{"compound": "reaction AlH3(N(CH3)3)* → AlH3* + N(CH3)3* on Rh(111) precovered with 1.9 acac per nm²", "system": "1.57 nm² cell, acac: acetylacetonate", "method": "harmonic transition-state theory on r²SCAN+rVV10//rev-vdW-DF2", "remark": "the same calculation in rev-vdW-DF2 missed its lab check on clean surfaces' barriers; the barrier may be too high, as the path starts above the reactants' lowest state; only an estimate, as no saddle converged; the slab's lower magnetic state isn't used; may be too fast, as any rise to the separated fragments isn't counted", "log10(sr) at 300 °C, with sr the reactive sticking coefficient without blocking by the layer": 0.0}
{"compound": "reaction Ru(acac)2(CO)2* → Ru(CH3C(O)CHC(CH2)O)(acac)(CO)2* + H* on Ru(10-15) precovered with 4.1 CH3 per nm²", "system": "1.69 nm² cell, acac: acetylacetonate", "method": "harmonic transition-state theory on RPBE//rev-vdW-DF2", "remark": "any barrier to entering the layer is left out; may be too fast, as any rise to the separated fragments isn't counted", "log10(sr) at 300 °C, with sr the reactive sticking coefficient without blocking by the layer": -34.9}